Simulation summary

Na4Y3NpS8 [R-3m]; DFT (r2SCAN); effective density of valence states at 300 K 2e+20 per cm³; distance to the next valence band of its spin 0.00 eV; distance to the valence top of the other spin 1.78 eV
CoV5O12 [P1]; r²SCAN+U; effective density of valence states at 300 K 5.9e+19 per cm³; distance to the next valence band of its spin 0.20 eV; distance to the valence top of the other spin 1.99 eV